First-principles data

At the PBEsol on rescaled r²SCAN geometries level, a free-standing 0.76 nm thick (100) film of Rh (space group Fm-3m) (4 atomic layers, with 6.9 O atoms/nm² adsorbed in an ordered layer on the top face, 300 K, current along [001]) (remark: not checked against measurements; for the clean film: functionals differ widely on its moments) shows a ratio to the clean film's ballistic conductance (along the same crystal direction) of 0.594.
According to B3LYP-D4/C-PCM, the second transition state in the aqueous cleavage of the Si-N bond of SiF3-NHSiH3 (a cluster model of silicon nitride) by F⁻ (3 further explicit waters, etchant at 1 mol/L, associative path; at this point: Si-O forms) has a Si-N distance (bond to the leaving group) of 1.748 Å, a magnitude of the imaginary frequency of 94 cm-1, a Si-O distance (forming bond) of 2.518 Å and an angle between the forming bond and the bond to the leaving group of 82 degrees.
According to r²SCAN, a Ga atom (bonded to 4 O; 3.70 Å from the defect) at interstitial H (charge +1; as a hydroxyl; nearest metals Ga at 2.4 Å, In at 2.5 Å, Zn at 2.6 Å, In at 2.6 Å and Zn at 3.0 Å) in amorphous InGaZnO_x (In/Ga/Zn molar ratio 2/1/1) (remark: not checked against measurements; a learned potential made the glass; without the cell's charged background, about 0.2 eV higher per unit of positive charge; with the core hole its sign may differ) has an initial-state Ga 1s binding-energy shift (relative to its element's mean in the defect-free film) of 0.05 eV and an initial-state Ga 1s binding-energy shift (relative to the same atom without the defect) of -0.13 eV.
At the ωB97M-V//r²SCAN+rVV10 level, the etch step HCl(g) → Cl (on 2 Zn) + H (on 1 O) (HCl splitting its H-Cl bond, starting over In and O) on pristine amorphous InGaZnO4 surface (lateral cell area of 1.16 nm²) (remark: not checked against measurements; one patch of a glass that a learned potential made) shows a reaction energy (from the separated reactants to the product) of -2.66 eV.
According to transition-state theory on optB88-vdW//r²SCAN+rVV10, the reaction Mo(cht)(CO)3 → C10H7MoO3* + H* (by C-H scission; Mo(cht)(CO)3 = tricarbonyl(cycloheptatriene)molybdenum) on clean Cu(111) (at a gas pressure of 10 Pa, in a 0.88 nm² simulation cell) (remark: r2SCAN+rVV10 missed its lab check on sticking probabilities; crowded by its periodic images) has a log10 of the reverse rate constant in s⁻¹ (250 °C) of 7.8 and a log10 of the reaction probability per collision (250 °C) of -3.5.
According to HSE, Ni on Hf's site in monoclinic HfO2 (space group P21/c) (charge -2, spin 1, about C1 symmetry, nucleus: O with 3 Hf at 2.08 to 2.20 Å and 1 Ni at 2.30 Å, 2.3 Å from the atom with the most spin) has a principal ¹⁷O hyperfine value (smallest in size) of -6.94 MHz, a principal ¹⁷O hyperfine value (middle in size) of -6.99 MHz, a principal ¹⁷O hyperfine value (largest in size) of -15.4 MHz and a core-polarization part of the isotropic ¹⁷O hyperfine coupling of 1.62 MHz.
According to transition-state theory on rev-vdW-DF2//r²SCAN+rVV10, the reaction Si(OH)(OtBu)3 → Si(OH)(OtBu)2* + OtBu* (Si(OH)(OtBu)3 = tris(tert-butoxy)(hydroxy)silane) on clean W(110) (at a gas pressure of 10 Pa, in a 1.13 nm² simulation cell) (remark: this method missed its lab check on sticking probabilities; crowded by its periodic images; the adsorbed molecule has a nearly broken bond; with estimated vibrations) has a Arrhenius activation energy of the reaction from the adsorbed state (250 °C) of 0.07 eV and a log10 of the rate constant of the reaction from the adsorbed state in s⁻¹ (250 °C) of 12.1.
According to r²SCAN, an interstitial tungsten atom (W_i) in ordered Sc0.125Al0.875N (space group Cm) (alloy with an ordered atomic arrangement) (remark: this charge state isn't settled) has a Bader charge of the W atom (defect charge +2) of 0.86 e.
According to transition-state theory on rev-vdW-DF2//r²SCAN+rVV10, H2 adsorbed on amorphous SiO2 with 4.1 OH per nm², carrying the product of O-H* + Mo(cht)(CO)3 → O-Mo(CO)3(cht·H)* (lateral cell area: 1.45 nm²) (remark: not checked against measurements; one patch of a glass that a learned potential made; the slab has a lower form) has a Arrhenius activation energy of molecular desorption (250 °C) of 0.04 eV, a log10 of the rate constant of molecular desorption in s⁻¹ (150 °C) of 12.8, a log10 of the rate constant of molecular desorption in s⁻¹ (250 °C) of 12.9, a log10 of the rate constant of molecular desorption in s⁻¹ (350 °C) of 13.0 and a log10 of the rate constant of molecular desorption in s⁻¹ (450 °C) of 13.0.
According to HSE06 (relaxed in HSE06) + transition-state theory with r²SCAN prefactors, interstitial H in amorphous In-Ga-Zn-O with an In:Ga:Zn atomic ratio of 1:1:2 (162-atom cell, configuration 8) (remark: a learned potential made the glass; the activation energy is too high, to judge by measurements) has an activation energy of the defect's diffusivity (charge +1, 100 to 400 °C) of 1.04 eV and a log10 of the diffusivity's Arrhenius prefactor in cm²/s (charge +1, 100 to 400 °C) of -2.1.
According to r²SCAN, an O atom (bonded to 4 Zn; 3.84 Å from the defect) at interstitial H (charge +1; as a hydroxyl; nearest metals Zn at 2.4 Å, Zn at 2.4 Å, Zn at 2.4 Å, Zn at 2.5 Å and Zn at 2.5 Å) in In-Zn-O in the amorphous phase (In:Zn at. ratio 1:5) (remark: not checked against measurements; a learned potential made the glass; without the cell's charged background, about 0.2 eV higher per unit of positive charge; with the core hole its sign may differ) has an initial-state O 1s binding-energy shift (relative to its element's mean in the defect-free film) of -0.16 eV and an initial-state O 1s binding-energy shift (relative to the same atom without the defect) of 0.02 eV.
According to harmonic transition-state theory on optB88-vdW//rev-vdW-DF2, surface decomposition of CH3CH2CH2* to CH3CHCH2* + H* on the Al termination of θ-CuAl2(001) (remark: the same calculation in rev-vdW-DF2 missed its lab check on barriers) has a log10 of the forward rate constant in s⁻¹ (200 °C) of 2.9, a log10 of the forward rate constant in s⁻¹ (300 °C) of 4.6, a log10 of the forward rate constant in s⁻¹ (400 °C) of 5.9 and a log10 of the backward rate constant in s⁻¹ (300 °C, per site at unit coverages) of 5.6.
According to GGA-PBEsol, polar orthorhombic (Pca21) HfO2 with La on 12.5% of the cation sites and W on 6.25% of the cation sites (stress-free, one quasi-random Hf26La4W2O64 cell) (remark: not checked against measurements) has a calculated band gap (counting any defect levels) of 2.43 eV.
At the HSE level, a near-interface Al dangling bond back-bonded to three N for Si3N4 on polar Al0.25Ga0.75N faces (0.7 Å into the Al0.25Ga0.75N from interface 1, the metal face, (0001), of Al0.25Ga0.75N against Si3N4, total charge +1, reaction: Al-H + H on an anion → bare Al + H2) (remark: one path at one site in one model; not checked against measurements) shows an energy of the initial state relative to the neutral dangling bond alone, H2 in the gas and a hole at the valence edge of Al0.25Ga0.75N of -3.87 eV, an energy of the transition state relative to the neutral dangling bond alone, H2 in the gas and a hole at the valence edge of Al0.25Ga0.75N of -2.78 eV and an energy of the final state relative to the neutral dangling bond alone, H2 in the gas and a hole at the valence edge of Al0.25Ga0.75N of -2.97 eV.
At the r²SCAN ΔSCF on r²SCAN+rVV10 geometries level, an N atom (bonded to H and 2 C, and to Si of the surface) of intact adsorbed HNMe2 on F-covered Si(100)-p(2×1) with all dimers doubly occupied (one F per dimer Si) (adsorbate coverage of 0.85 per nm²) shows a core-level N 1s binding energy (from the vacuum level of the adsorbate-free surface, calibrated to one measured line) of 406.40 eV.
At the PBE0-D3(BJ)/SMD//B3LYP-D4 with 12 explicit outer waters level, the aqueous equilibrium [Y(H2O)8]³⁺ + C2H4NO2⁻ ⇌ [Y(C2H4NO2)(H2O)6]²⁺ + 2 H2O (ligand, in any protonation state: glycinate) (remark: the same calculation in ωB97M-V/SMD missed its lab check; the method's mean absolute error on like measurements is 2.2 log units) shows a log10 of the binding constant at 25 °C of 7.1.
According to scalar-relativistic LDA, the N–Cd pair (neutral atoms, isolated) (lowest state found, E(AB) − E(A) − E(B)) (remark: not checked against measurements) has an interaction energy (0.45 Å apart) of 938.3 eV, an interaction energy (0.5 Å apart) of 695.1 eV, an interaction energy (0.6 Å apart) of 383.0 eV, an interaction energy (0.7 Å apart) of 217.3 eV, an interaction energy (0.8 Å apart) of 128.5 eV and an interaction energy (0.9 Å apart) of 78.57 eV.
At the rev-vdW-DF2 level, the CHCHCHCH/Ru(0001) adsorption system (remark: this method missed its lab check) shows a formation energy (against CH4(g) and H2(g)) of 2.75 eV.
According to r²SCAN on r²SCAN+rVV10 geometries, a C atom (bonded to O and 2 C, and to O of the surface) of intact adsorbed acetylacetone (enol) on hydroxylated monoclinic ZrO2(-111) surface (4.5 bridging OH/nm²) (adsorbate coverage of 0.75 per nm²) (remark: at best metastable, as a reacted form is lower; a bond of the surface opens) has a Bader charge of C (ground state) of 1.03 e, a Bader charge of C (with the core hole, counting its charge) of -0.10 e and an adsorbate's gain of Bader electrons with the core hole (which overstates the charge transfer) of 0.55.
According to r²SCAN, Zn migration by the vacancy mechanism in TiC (space group Fm-3m) (on C's site, paired with a vacancy of C, rich limits set by the pure elements or spontaneous vacancies, ignoring other compounds) (remark: this method missed its lab check; diffusion in real samples may be far faster) has an activation energy of diffusion with equilibrium vacancies (Ti-rich) of 2.76 eV and an activation energy of diffusion with equilibrium vacancies (C-rich) of 3.56 eV.
According to rev-vdW-DF2//r²SCAN+rVV10, the reaction MoF6 → MoF5* + F* at a full inhibitor layer of ethanol (bound by EtOH + OH* → C2H5O* + H2O; 5.4 per nm²), less one molecule per cell, on amorphous Al2O3 with 7.2 OH/nm² (lateral cell area: 1.11 nm²) (remark: not checked against measurements; one patch of a glass that a learned potential made; the slab has a lower form) has a transition-state energy (relative to the separated reactants) of 0.75 eV, an activation barrier (from the adsorbed state) of 1.46 eV and a shift of the transition-state energy by the inhibitor (inhibited less uninhibited surface, each at its best site) of 2.18 eV.
According to r²SCAN with half a core hole, an O atom (neighbours Ga at 1.90 Å (which has 4 O), Zn at 1.97 Å (4 O), Zn at 2.00 Å (4 O), Zn at 2.13 Å (5 O)) in amorphous InGaZnO_x (In/Ga/Zn molar ratio 2/1/2) (defect-free, melt-quenched sample 3, broadened by 1 eV, energy scale aligned to the experimental peak of ZnO) (remark: not checked against measurements; a learned potential made the glass) has a peak cross-section of the O K-edge absorption (1st of 2 peaks) of 1.29 Mb and a peak cross-section of the O K-edge absorption (2nd of 2 peaks) of 1.17 Mb.
At the r²SCAN level, a near-interface N dangling bond back-bonded to three Ga for SiO2 on polar GaN faces (0.9 Å into the GaN from interface 2, the N face, (000-1), of GaN against SiO2, total charge +1, reaction: N-H + H on an anion → bare N + H2) (remark: one path at one site in one model; more than one step, with one saddle converged; a lower spin state wasn't relaxed; not checked against measurements) shows an energy of the transition state relative to the neutral dangling bond alone, H2 in the gas and a hole at the valence edge of GaN of 0.75 eV.
At the rev-vdW-DF2 level, tBuCOOH adsorbed on bare Mo(110) (adsorbed without dissociation, 0.89/nm²) (remark: the same calculation in r2SCAN+rVV10 missed its lab check) shows an adsorption energy (negative if bound) of -1.88 eV.